DFT results

MACE-MPA-0 (machine-learned potential) run on AgLiCdO2 (silver lithium cadmium oxide) (space group P3m1) finished: formation enthalpy = -0.91 eV per atom
PBEsol run on Cd5 S1 Se4 (space group R3m) finished: formation enthalpy = -0.58 eV per atom
LDA run on Sr4PbO5 (space group I4) (remark: doubtful: it includes the strain energy of another functional's geometry) finished: formation enthalpy = -2.70 eV per atom
r²SCAN run on Al3 As1 Ga1 N3 (space group P3m1) (remark: doubtful: it includes the strain energy of another functional's geometry) finished: formation enthalpy = -1.05 eV per atom